compound & symmetry & system & theory & remark & result \\
\hline
anatase TiO$_{2}$ & I4$_{1}$/amd & Ru substituting for Ti, each chemical potential set to the energy per atom of the pure element & HSE06 hybrid DFT & a hybrid suits this metal reservoir poorly; not checked against measurements & ΔH$_{f}$ (E$_{F}$ = E$_{VBM}$ + E$_{g}$/2) 6.83 eV; thermodynamically stable charge state at E$_{F}$ = E$_{VBM}$ + E$_{g}$/2 1 e; defect formation energy at the valence band maximum (q = +4) 2.78 eV; defect formation energy at the valence band maximum (q = +3) 3.20 eV; defect formation energy at the valence band maximum (q = +2) 4.08 eV; defect formation energy at the valence band maximum (q = +1) 4.99 eV \\
zinc-blende ZnS & - & Sb substituting for S, each chemical potential set to the energy per atom of the pure element & r²SCAN with HSE06 band edges & not checked against measurements & ΔH$_{f}$ (E$_{F}$ = E$_{VBM}$ + E$_{g}$/2) 3.49 eV; thermodynamically stable charge state at E$_{F}$ = E$_{VBM}$ + E$_{g}$/2 -1 e \\
α-Al2O3 & R-3c & interstitial Zn, with the pure elements as reservoirs & rev-vdW-DF2 with HSE06 band edges & a lower state may be missing; not checked against measurements & ΔH$_{f}$ (E$_{F}$ = E$_{VBM}$ + E$_{g}$/2) 5.55 eV; thermodynamically stable charge state at E$_{F}$ = E$_{VBM}$ + E$_{g}$/2 2 e \\
Ge & - & substitutional Mg, each chemical potential set to the energy per atom of the pure element & HSE06 hybrid DFT & an unsure finite-size correction; not checked against measurements & ΔH$_{f}$ (E$_{F}$ = E$_{VBM}$ + E$_{g}$/2) 1.50 eV; thermodynamically stable charge state at E$_{F}$ = E$_{VBM}$ + E$_{g}$/2 -1 e; defect formation energy at the valence band maximum (q = 0) 1.70 eV; defect formation energy at the valence band maximum (q = -1) 1.89 eV; defect formation energy at the valence band maximum (q = -2) 2.29 eV \\
InAs & - & Pd interstitial, each chemical potential set to the energy per atom of the pure element & rev-vdW-DF2 with HSE06 band edges & a lower state may be missing; not checked against measurements & ΔH$_{f}$ (E$_{F}$ = E$_{VBM}$ + E$_{g}$/2) 0.86 eV; thermodynamically stable charge state at E$_{F}$ = E$_{VBM}$ + E$_{g}$/2 0.00 e \\
zinc-blende GaSb & F-43m & C on Sb's site, with the pure elements as reservoirs & HSE06 hybrid DFT & an unsure finite-size correction; not checked against measurements & ΔH$_{f}$ (E$_{F}$ = E$_{VBM}$ + E$_{g}$/2) 2.55 eV; thermodynamically stable charge state at E$_{F}$ = E$_{VBM}$ + E$_{g}$/2 -1 e; defect formation energy at the valence band maximum (q = -1) 2.99 eV \\
2H-WS$_{2}$ & P6$_{3}$/mmc & Ce substituting for W, each chemical potential set to the energy per atom of the pure element & HSE06 hybrid DFT & a hybrid suits this metal reservoir poorly; not checked against measurements & ΔH$_{f}$ (E$_{F}$ = E$_{VBM}$ + E$_{g}$/2) -0.08 eV; thermodynamically stable charge state at E$_{F}$ = E$_{VBM}$ + E$_{g}$/2 -2 e; defect formation energy at the valence band maximum (q = -1) 0.76 eV; defect formation energy at the valence band maximum (q = -2) 1.51 eV \\
o-HfO$_{2}$ & Pca2$_{1}$ & As substituting for O, site 4a, first shell 3 × Hf and 1 × O at 2.21 Å on average, μ$_{i}$ = μ$_{i}$(elemental) & r²SCAN with HSE06 band edges & not checked against measurements & ΔH$_{f}$ (E$_{F}$ = E$_{VBM}$ + E$_{g}$/2) 9.46 eV; thermodynamically stable charge state at E$_{F}$ = E$_{VBM}$ + E$_{g}$/2 1 e \\
monoclinic ZrO$_{2}$ & P2$_{1}$/c & Ta interstitial, each chemical potential set to the energy per atom of the pure element & r²SCAN with HSE06 band edges & a lower state may be missing; an unsure finite-size correction; not checked against measurements & ΔH$_{f}$ (E$_{F}$ = E$_{VBM}$ + E$_{g}$/2) 1.19 eV; thermodynamically stable charge state at E$_{F}$ = E$_{VBM}$ + E$_{g}$/2 4 e \\
diamond cubic Si & Fd-3m & interstitial Al, with the pure elements as reservoirs & HSE06 hybrid DFT & a lower state may be missing; not checked against measurements & ΔH$_{f}$ (E$_{F}$ = E$_{VBM}$ + E$_{g}$/2) 2.86 eV; thermodynamically stable charge state at E$_{F}$ = E$_{VBM}$ + E$_{g}$/2 1 e; defect formation energy at the valence band maximum (q = +2) 2.08 eV; defect formation energy at the valence band maximum (q = +1) 2.29 eV \\
β-MoSi$_{2}$ & P6$_{2}$22 & C interstitial, each chemical potential set to the energy per atom of the pure element & rev-vdW-DF2 with HSE06 band edges & an unsure finite-size correction; a lower state may be missing; not checked against measurements & ΔH$_{f}$ (E$_{F}$ = E$_{VBM}$ + E$_{g}$/2) 4.37 eV; thermodynamically stable charge state at E$_{F}$ = E$_{VBM}$ + E$_{g}$/2 -2 e \\
ferroelectric LiNbO3 & R3c & interstitial Mg, with the pure elements as reservoirs & rev-vdW-DF2 with HSE06 band edges & a lower state may be missing; the guest may have taken a host atom's site; not checked against measurements & ΔH$_{f}$ (E$_{F}$ = E$_{VBM}$ + E$_{g}$/2) -4.11 eV; thermodynamically stable charge state at E$_{F}$ = E$_{VBM}$ + E$_{g}$/2 2 e \\